La2YRhAl3Si2 (Amm2)
functional: r2SCAN
La 5d partial density of states at the Fermi level per eV per La atom: 0.52
La 4f partial density of states at the Fermi level per eV per La atom: 0.053
Y 4d partial density of states at the Fermi level per eV per Y atom: 0.46
Rh 4d partial density of states at the Fermi level per eV per Rh atom: 0.31
Al 3p partial density of states at the Fermi level per eV per Al atom: 0.21
Si 3p partial density of states at the Fermi level per eV per Si atom: 0.11

La-Cu-Ga compound LaCuGa$_{2}$ (Cmcm, orthorhombic)
functional: r2SCAN
interband contribution to ε$_{2}$ at 0.5 eV: 22
interband contribution to ε$_{2}$ at 0.75 eV: 52
interband contribution to ε$_{2}$ at 1 eV: 44
interband contribution to ε$_{2}$ at 1.25 eV: 27
interband contribution to ε$_{2}$ at 1.5 eV: 34
interband contribution to ε$_{2}$ at 2 eV: 29

Sc2As (Pnma)
functional: r2SCAN
Sc 3d partial density of states at the Fermi level per eV per Sc atom: 0.65
As 4s partial density of states at the Fermi level per eV per As atom: 0.010
As 4p partial density of states at the Fermi level per eV per As atom: 0.056

EuSeO4 (Cmcm), 151Eu Mössbauer spectrum
functional: r2SCAN
Eu isomer shift δ (vs. EuF$_{3}$): -13.8 mm/s
quadrupolar coupling constant at the Eu nucleus: -25.82 mm/s
principal component of the electric field gradient at the europium site: -20.5 ×10²¹ V/m²
asymmetry parameter of the electric field gradient at Eu: 0.04

Hf-Zr-Zn compound HfZr$_{4}$Zn (P4/mmm, tetragonal)
functional: r2SCAN
Zr–Zn nearest-neighbor distance: 2.91 angstrom
Hf–Zr nearest-neighbor distance: 3.17 angstrom

chromium niobium selenide CrNbSe$_{4}$ (P-6m2, hexagonal)
functional: r²SCAN+rVV10
principal component of the electric field gradient at the chromium site: -4.81 ×10²¹ V/m²
asymmetry parameter of the electric field gradient at Cr: 0.44
Cr quadrupolar coupling constant C$_{Q}$ (absolute value): 17.4 MHz
max. NQR freq. (Cr): 9.00 MHz
principal component of the electric field gradient at the niobium site: -7.67 ×10²¹ V/m²
asymmetry parameter of the electric field gradient at Nb: 0.04

Ca-Zn compound Ca$_{3}$Zn$_{4}$ (Cmcm, orthorhombic)
functional: r2SCAN
occupation n_3d per Zn atom: 10
occupied Zn 3d band centre relative to E$_{F}$: -7.32 eV

sodium calcium protactinium sulfide Na$_{3}$Ca$_{2}$PaS$_{6}$ (C2/m, monoclinic)
functional: r2SCAN
atomic volume: 23.1 Å³ per atom

Ti-Ru-Sn compound Ti$_{5}$Ru$_{6}$Sn (Immm, orthorhombic), Mössbauer hyperfine parameters of 99Ru
functional: r2SCAN
average Mössbauer isomer shift (IS) referenced to ruthenium metal: -0.14 mm/s

Hf2MoO6 (P-1)
functional: HSE06
largest sphere-integrated Mo moment magnitude: 1.12 μ_B

Hf-Ag-Au compound Hf$_{4}$Ag$_{3}$Au (P4mm, tetragonal)
functional: r2SCAN
interband contribution to ε$_{2}$ at 3 eV: 21
interband contribution to ε$_{2}$ at 5 eV: 6.0

C36 MgNi$_{2}$ (P6$_{3}$/mmc, hexagonal)
functional: r2SCAN
ε$_{1}$ at 633 nm: -11
imaginary part of the dielectric function at 633 nm: 18

KHgI3·H2O (Pna21)
functional: r²SCAN+rVV10
avg. Bader charge (K): 0.86 e
avg. Bader charge (Hg): 0.42 e
avg. Bader charge (O): -1.23 e
avg. Bader charge (H): 0.59 e
avg. Bader charge (I): -0.41 e

Pd3SnTe (Pmc21)
functional: r2SCAN
unscreened plasma frequency: 3.46 eV
rms band velocity at the Fermi level: 4.58 ×10⁵ m/s
ρ·λ: 19.9 ×10⁻¹⁶ Ω m²
smallest intraband plasma frequency: 2.94 eV
maximum plasma frequency: 4.00 eV
best-axis ρλ: 15.3 ×10⁻¹⁶ Ω m²

strontium cadmium phosphide Sr$_{2}$CdP$_{2}$ (Cmc2$_{1}$, orthorhombic)
functional: r²SCAN+rVV10
average Bader volume per Sr atom: 20.1 Å^3
average Bader volume per Cd atom: 21.7 Å^3
average Bader volume per P atom: 35.9 Å^3

Ce$_{2}$Fe$_{2}$O$_{5}$S$_{2}$ (I4/mmm, tetragonal)
functional: r2SCAN
basal-plane hole effective mass: 0.62 m_e
c-axis hole mass m$_{h}$,c: 41 m_e